Calculated properties

scalar-relativistic ωB97M-V predicts that the F + La system (two neutral atoms in free space) (lowest-energy electronic solution found, vs. two non-interacting atoms) (remark: not checked against measurements; the basis may hold a barely bound electron too tightly) has a pair potential V(r) at r = 0.35 Å of 2543.3 eV.
scalar-relativistic Hartree-Fock gives the Pd + Ta system (two neutral atoms in free space) (lowest-energy electronic solution found, vs. two non-interacting atoms) (remark: not checked against measurements; lacks spin-orbit coupling, which matters here) a pair potential V(r) at r = 1.8 Å of 4.568 eV, a pair potential V(r) at r = 2 Å of 1.550 eV and a pair potential V(r) at r = 2.2 Å of 0.094 eV.
scalar-relativistic CCSD(T) gives an isolated pair of neutral Be and Y atoms (lowest electronic state found, relative to the separate atoms) (remark: not checked against measurements; less sure, as one determinant describes the pair poorly) a pair potential V(r) at r = 1.3 Å of 12.14 eV, a pair potential V(r) at r = 1.4 Å of 8.732 eV, a pair potential V(r) at r = 1.5 Å of 6.495 eV, a pair potential V(r) at r = 1.6 Å of 4.945 eV and a pair potential V(r) at r = 1.8 Å of 2.802 eV.
scalar-relativistic Hartree-Fock gives the Mn + Hf system (two neutral atoms in free space) (lowest-energy electronic solution found, vs. two non-interacting atoms) (remark: not checked against measurements) a pair potential V(r) at r = 0.7 Å of 658.9 eV, a pair potential V(r) at r = 0.8 Å of 369.2 eV and a pair potential V(r) at r = 0.9 Å of 213.4 eV.
scalar-relativistic ωB97M-V predicts that an isolated pair of neutral Ne and Ba atoms (lowest electronic state found, relative to the separate atoms) (remark: not checked against measurements; the basis may hold a barely bound electron too tightly) has a pair potential V(r) at r = 0.35 Å of 2795.3 eV.
scalar-relativistic PBE0 gives the S + Cl system (two neutral atoms in free space) (lowest-energy electronic solution found, vs. two non-interacting atoms) (remark: not checked against measurements) a pair potential V(r) at r = 1 Å of 74.51 eV, a pair potential V(r) at r = 1.1 Å of 45.53 eV, a pair potential V(r) at r = 1.2 Å of 26.66 eV, a pair potential V(r) at r = 1.3 Å of 14.66 eV, a pair potential V(r) at r = 1.4 Å of 7.161 eV and a pair potential V(r) at r = 1.5 Å of 2.543 eV.
scalar-relativistic MP2 gives an isolated pair of neutral Kr and Pb atoms (lowest electronic state found, relative to the separate atoms) (remark: not checked against measurements; lacks spin-orbit coupling, which matters here) a pair potential V(r) at r = 1.1 Å of 177.3 eV, a pair potential V(r) at r = 1.2 Å of 118.9 eV, a pair potential V(r) at r = 1.3 Å of 81.24 eV, a pair potential V(r) at r = 1.4 Å of 56.20 eV, a pair potential V(r) at r = 1.5 Å of 39.17 eV and a pair potential V(r) at r = 1.6 Å of 27.42 eV.
scalar-relativistic MP2 gives the As + Br system (two neutral atoms in free space) (lowest-energy electronic solution found, vs. two non-interacting atoms) (remark: not checked against measurements) a pair potential V(r) at r = 0.6 Å of 1053.4 eV, a pair potential V(r) at r = 0.7 Å of 581.7 eV, a pair potential V(r) at r = 0.8 Å of 338.4 eV, a pair potential V(r) at r = 0.9 Å of 208.7 eV, a pair potential V(r) at r = 1 Å of 134.1 eV and a pair potential V(r) at r = 1.1 Å of 87.82 eV.
scalar-relativistic LDA gives the Lu + Au system (two neutral atoms in free space) (lowest-energy electronic solution found, vs. two non-interacting atoms) (remark: not checked against measurements) a pair potential V(r) at r = 0.45 Å of 7420.8 eV, a pair potential V(r) at r = 0.5 Å of 5219.6 eV, a pair potential V(r) at r = 0.6 Å of 2639.7 eV, a pair potential V(r) at r = 0.7 Å of 1436.4 eV, a pair potential V(r) at r = 0.8 Å of 816.6 eV and a pair potential V(r) at r = 0.9 Å of 477.8 eV.
scalar-relativistic Hartree-Fock predicts that the H + Se system (two neutral atoms in free space) (lowest-energy electronic solution found, vs. two non-interacting atoms) (remark: not checked against measurements) has a pair potential V(r) at r = 0.6 Å of 48.78 eV, a pair potential V(r) at r = 0.7 Å of 28.41 eV, a pair potential V(r) at r = 0.8 Å of 15.82 eV, a pair potential V(r) at r = 0.9 Å of 8.064 eV, a pair potential V(r) at r = 1 Å of 3.344 eV and a pair potential V(r) at r = 1.1 Å of 0.539 eV.
scalar-relativistic PBE0 gives the B + Co system (two neutral atoms in free space) (lowest-energy electronic solution found, vs. two non-interacting atoms) (remark: not checked against measurements) a pair potential V(r) at r = 1.4 Å of -1.353 eV.
scalar-relativistic r2SCAN gives the Kr + Sb system (two neutral atoms in free space) (lowest-energy electronic solution found, vs. two non-interacting atoms) (remark: not checked against measurements) a pair potential V(r) at r = 0.3 Å of 10824.8 eV, a pair potential V(r) at r = 0.35 Å of 7393.4 eV, a pair potential V(r) at r = 0.4 Å of 5175.9 eV, a pair potential V(r) at r = 0.45 Å of 3656.5 eV, a pair potential V(r) at r = 0.5 Å of 2668.5 eV and a pair potential V(r) at r = 0.6 Å of 1534.5 eV.